Computed values

Y6IrSe12 (yttrium iridium selenide) [R-3]
functional: MACE-MPA-0 (machine-learned potential)
lowest Γ-point phonon frequency excluding acoustic modes (imaginary reported as negative): 46.25 cm⁻¹

intermetallic FeCo3Ag [Cmcm]
functional: EAM (force field)
lowest Γ-point phonon frequency excluding acoustic modes (imaginary reported as negative): 91.21 cm⁻¹

intermetallic TaCoIr [P6_3/mmc]
functional: HISS
lowest Γ-point phonon frequency excluding acoustic modes (imaginary reported as negative): 120.7 cm⁻¹

Zr2Cu2GeSiSb2 [P-4m2]
functional: hybrid DFT (HSE06)
lowest Γ-point phonon frequency excluding acoustic modes (imaginary reported as negative): 77.04 cm⁻¹

NaIrF6 (sodium iridium fluoride) [R-3m]
functional: SevenNet-0 (machine-learned potential)
lowest Γ-point phonon frequency excluding acoustic modes (imaginary reported as negative): -82.60 cm⁻¹

AmO2 (americium oxide) [Fm-3m], +2.25% biaxial strain in the (001) plane
functional: DFT-PBEsol
lowest Γ-point phonon frequency excluding acoustic modes (imaginary reported as negative): 312.6 cm⁻¹

Ta3PdIr2 [P4/mmm]
functional: MACE-MPA-0 (machine-learned potential)
lowest Γ-point phonon frequency excluding acoustic modes (imaginary reported as negative): 56.51 cm⁻¹

YGe3 (yttrium germanide) [I4/mmm]
functional: MACE-MPA-0 (machine-learned potential)
lowest Γ-point phonon frequency excluding acoustic modes (imaginary reported as negative): 29.25 cm⁻¹

In2MnHf2S6 (indium manganese hafnium sulfide) [C2/m]
functional: MACE-MPA-0 (machine-learned potential)
lowest Γ-point phonon frequency excluding acoustic modes (imaginary reported as negative): 11.58 cm⁻¹

Na3CrH6 [C2/m]
functional: PET-OMat-S (machine-learned potential)
lowest Γ-point phonon frequency excluding acoustic modes (imaginary reported as negative): 64.44 cm⁻¹

In4AlAs4Sb [Imm2]
functional: SevenNet-l3i5 (machine-learned potential)
lowest Γ-point phonon frequency excluding acoustic modes (imaginary reported as negative): 34.71 cm⁻¹

CsCdCoH6 [P312]
functional: DFT-PBEsol
lowest Γ-point phonon frequency excluding acoustic modes (imaginary reported as negative): 47.22 cm⁻¹